Simulation summary

r²SCAN on r²SCAN+rVV10 geometries run on hydroxylated monoclinic HfO2(001), with 7.6 bridging OH per nm², O atom (bonded to C, and to Hf of the surface; accepting an H bond from O) of intact adsorbed hexafluoroacetylacetone (enol), coverage 0.95 per nm² (remark: at best metastable, as a reacted form is lower) finished: ground-state partial charge on O from Bader analysis = -1.26 e, Bader charge of O with the core hole (hole charge included) = -0.74 e, Bader electrons gained by the adsorbate upon core-hole creation (overestimates the charge transfer) = 0.20
r²SCAN on r²SCAN+rVV10 geometries run on a-Al2O3 (7.2 OH/nm²), surface O atom (bonded to H and Al, and to Mo of the adsorbate; 0.6 Å below the adsorbate-free surface's top heavy atom) beside reacted Mo(NtBu)2(NMe2)2 (turned into C12H31MoN4 (with H from the slab, on O)), coverage 0.45 per nm² (remark: one small patch, and a learned potential made the glass; the surface is metastable, as it has a lower form; other products may be lower) finished: ground-state partial charge on O from Bader analysis = -1.38 e, Bader charge of O with the core hole (hole charge included) = -0.89 e
optB88-vdW//rev-vdW-DF2 run on surface reaction CHCHCCHCH(ads) + O(ads) → CHCHCCHC(ads) + OH(ads) on Ir(100) (remark: not checked against measurements) finished: energy change of the surface reaction, each species adsorbed on its own = 0.44 eV
optB88-vdW//rev-vdW-DF2 run on the reaction Ru(dmpd)2* → Ru(dmpd)* + dmpd* on Ru(0001) precovered with 1.3 dmpd per nm², 1.59 nm² cell, dmpd: 2,4-dimethylpentadienyl (remark: the same calculation in rev-vdW-DF2 missed its lab check on clean surfaces' barriers; any barrier to entering the layer is left out; the saddle is mainly another motion than the bond's breaking) finished: energy of the activated complex relative to the reactant in the gas phase = -0.03 eV
DD-PBE0 on HSE06 geometries run on diamond cubic Si (Fd-3m), Pt on Si's site next to interstitial Na, charge 0, spin 1/2, about C1 symmetry, nucleus: Si with 3 Si at 2.28 to 2.50 Å, 1 Pt at 2.37 Å and 1 Na at 2.56 Å, 2.37 Å from the atom with the most spin (remark: the ground state is unsure) finished: net spin within the atom's Voronoi cell = 0.052 electrons
r²SCAN+rVV10//rev-vdW-DF2 run on the reaction CH3C(C)C(CH)CH3* → CH3C(C)C(C)CH3* + H* on Al/Ru-terminated RuAl(110) (remark: the same calculation in rev-vdW-DF2 missed its lab check; the slab's lower magnetic state isn't used) finished: barrier height from the adsorbed reactant to the transition state = 0.18 eV
r²SCAN+rVV10 run on a-InGaZnO4 (6.9 OH/nm²), N atom (in C8H19N2OW; bonded to C and W) of the adsorbed product of the step O-W(NtBu)2(NMe2)* + H2O → O-W(NtBu)2(OH)* + HNMe2 (earlier: W(NtBu)2(NMe2)2 binds at O-H and loses NMe2 as HNMe2), coverage 0.86 per nm² (remark: one small patch, and a learned potential made the glass; the surface is metastable, as it has a lower form; the product may have lower forms) finished: interatomic distance between bonded N and C atoms = 1.44 Å, interatomic distance between bonded N and W atoms = 1.75 Å, height along the surface normal, measured from the adsorbate-free slab's topmost heavy atom = 1.7 Å
r²SCAN+rVV10 on rescaled rev-vdW-DF2 geometries run on Mo(111) slab with a single In-for-Mo substitution at 5.2 Å depth (remark: the same calculation in rev-vdW-DF2 missed its lab check on pure metals) finished: substitutional impurity formation energy (μ_In set by gaseous InH3 minus 3/2 H2, μ_Mo by bulk solid Mo) = -0.68 eV
rev-vdW-DF2 run on reaction Cu(Cp)* → Cu* + (Cp)* on Al/Cu-terminated θ-CuAl2(101) (remark: the saddle has no imaginary mode on a rigid slab; the surface itself rearranges) finished: TS Cu···C distance (bond cleavage) = 3.09 Å, net QTAIM charge on the adsorbate in the transition state = -1.52 e, zero-point energy contribution to the forward activation barrier = 0.00 eV
DFT-r2SCAN run on BN (P6_3mc), (10-10) surface, wurtzite structure, 19.8 Å slab, relaxed in the 1×1 cell, cut between atomic planes 1.47 Å apart, with B and N outermost on both sides (remark: on a k-mesh that may miss the band edges) finished: calculated band gap E_g of the slab (surface states included) = 4.38 eV
rev-vdW-DF2 run on supported Nb_5 cluster on bare β-phase Si3N4(0001), lowest form found, unreacted with the surface (remark: the same calculation in r2SCAN+rVV10 missed its lab check; an atom lies within the surface; the program warned about an electronic state; a cluster reacted with the surface in this method; the surface is metastable, as it has a lower form; the flat form isn't level) finished: E_b = (E_slab + n E_atom − E_cluster/slab)/n = 7.08 eV
LAK on r²SCAN geometries run on amorphous In-Zn oxide (In:Zn = 1:3), Zn atom (neighbours O at 1.91, 1.98 and 2.06 Å; H at 1.65 Å; nearest metal Zn at 2.69 Å; 1.65 Å from the defect) at an O vacancy holding one H (charge +1; as H on metal; the missing O was bonded to 1 In and 3 Zn; nearest metals Zn at 2.0 Å, Zn at 2.1 Å, In at 2.4 Å, Zn at 2.8 Å and Zn at 3.4 Å) (remark: such values missed their lab check; a learned potential made the glass) finished: QCC C_Q for Zn-67 = 14.6 MHz, quadrupolar asymmetry parameter η_Q = 0.55
DFT-r2SCAN run on amorphous In-Ga-O with In:Ga = 1:2, Ga atom (bonded to 4 O; 3.37 Å from the defect) at an O vacancy holding one H (charge -1; as H on metal; the missing O was bonded to 1 In and 3 Ga; nearest metals Ga at 1.7 Å, Ga at 1.9 Å, Ga at 2.2 Å, In at 2.5 Å and Ga at 3.4 Å) (remark: such values missed their lab check; a learned potential made the glass; it may ionize in a larger cell; metals trap two of the electrons, and in HSE06 such forms are almost never as stable as charge +1) finished: quadrupole interaction constant C_Q of the ⁷¹Ga nucleus = -16.0 MHz, quadrupolar asymmetry parameter η_Q = 0.69
ωB97X-D3(BJ) run on reactant complex (RC) for the ligand-exchange reaction PtF6 + BCl3 → PtClF5 + BCl2F in the gas phase, triplet finished: ΔS with respect to the free reactants at 298 K and 1 bar = -129.4 J/(mol K), total Hirshfeld charge of the reactant 1 fragment = -0.32 e, net spin population (α − β) on the first reactant moiety = 1.00
r²SCAN on HSE06 geometries run on alpha-quartz GeO2 (P3_121), Y–N defect pair (Y_Ge–N_O), charge +1, spin 1/2, about C1 symmetry, nucleus: Ge with 4 O at 1.70 to 1.84 Å, 2.73 Å from the atom with the most spin (remark: a lower, rearranged state exists; the isotropic part lacks core polarization) finished: isotropic ⁷³Ge hyperfine constant = 6.91 MHz, anisotropic ⁷³Ge hyperfine coupling constant b (A∥ = a + 2b) = -0.28 MHz
DFT-HSE06 run on monoclinic Ga2O3, Li–F defect pair (Li_Ga–F_O), charge 0, spin 1/2, on the Ga site with 4 O at a mean 1.84 Å and the O site with 3 Ga at a mean 1.91 Å, about C1 symmetry finished: net unpaired spin on all fluorine atoms combined = 0.00 electrons, net unpaired spin on all gallium atoms combined = -0.02 electrons, net unpaired spin on all lithium atoms combined = 0.00 electrons, net unpaired spin on all oxygen atoms combined = 1.02 electrons
RPBE + transition-state theory with a kT/h prefactor run on near-interface Ge dangling bond with three Ge–Si back bonds in the SiO2/unstrained Si0.75Ge0.25(001) system, 0.5 Å into the Si0.75Ge0.25 from interface 2, total charge 0, reaction: Ge• + H2O → Ge-OH + H (remark: one path at one site in one model; the released atom ends up bonded, not free; an end point may not be fully relaxed; the products have a lower arrangement; not checked against measurements) finished: log10 of the ZPE-corrected reverse rate constant in s⁻¹ at 125 °C = 7.7, log10 of the ZPE-corrected reverse rate constant in s⁻¹ at 400 °C = 10.1
harmonic transition-state theory on r²SCAN+rVV10//rev-vdW-DF2 run on reaction H2* → 2 H* on H-precovered (13.8 nm⁻²), Al/Rh-terminated RhAl(110), 1.01 nm² cell (remark: the same calculation in rev-vdW-DF2 missed its lab check on clean surfaces' barriers; getting through the layer probably has a higher barrier) finished: log₁₀ of the forward rate constant k_f (s⁻¹) at 200 °C = 10.7, log₁₀ of the forward rate constant k_f (s⁻¹) at 300 °C = 10.5, log₁₀ of the forward rate constant k_f (s⁻¹) at 400 °C = 10.4, base-10 logarithm of the per-site reverse rate constant in s⁻¹ at 300 °C and unit coverages = 11.5, log10 of the reactive sticking probability at 300 °C, assuming no blocking by the layer = -1.0
DFT-PBEsol run on monoclinic (P21/c) ZrO2 with Si on 3.12% of the cation sites and Sn on 3.12% of the cation sites, stress-free, one quasi-random Zr30SiSnO64 cell (remark: not checked against measurements) finished: minimum pseudocubic lattice parameter = 5.144 Å, intermediate pseudocubic lattice constant = 5.171 Å, longest pseudocubic lattice constant = 5.331 Å
rev-vdW-DF2//r²SCAN+rVV10 run on GaAs(110) slab, initially bare, with O surface coverage of 0.7 atoms per square nanometre, removal of one surface atom as Ga(g), 1.35 nm² cell (remark: not checked against measurements; a rebuilt layer, which a real surface needn't reach; an upper bound) finished: lowest-energy removal cost among the sites examined, any ligands taken off the surface = 4.71 eV
r²SCAN+rVV10 run on polar orthorhombic (Pca21) ZrO2 with Mg on 6.25% of the cation sites and W on 6.25% of the cation sites, stress-free, one quasi-random Zr28Mg2W2O64 cell, uniform polarization reversal with the polar and spacer layers swapping roles (remark: the band's highest image may be no saddle; another path to the same state is lower) finished: transition-state cell volume normalized per cation site = 36.58 Å3, calculated VBM–CBM gap (at the transition state) = 3.40 eV
rev-vdW-DF2 with HSE06 band edges run on ordered Mg0.25Zn0.75Se (P-43m), As on the Zn site, an ordered alloy, with the pure elements as reservoirs (remark: not checked against measurements) finished: defect formation energy E^f for a mid-gap Fermi level = 2.34 eV, favoured charge state with the Fermi energy at the middle of the band gap = 1 e
HSE06-D3(BJ)//r²SCAN+rVV10 run on a-SiO2 (4.1 OH/nm²), reaction O-H* + O-Y(MeCp)2* → (O)2Y(MeCp)* + MeCpH (later ligand exchange; following O-H* + Y(MeCp)3 → O-Y(MeCp)2* + MeCpH; the grafted Y is bonded to one O and one OH of the surface), 1.45 nm² cell (remark: r2SCAN+rVV10 missed its lab check on barriers; one patch of a glass that a learned potential made) finished: forward barrier, largest rise from a minimum to a saddle point = 0.83 eV, back-reaction barrier from the surface-bound products = 0.71 eV
r²SCAN+rVV10//rev-vdW-DF2 run on BH/Pt(111) (remark: the same calculation in rev-vdW-DF2 missed its lab check) finished: formation energy with BH3(g) and H2(g) as reference states = -2.52 eV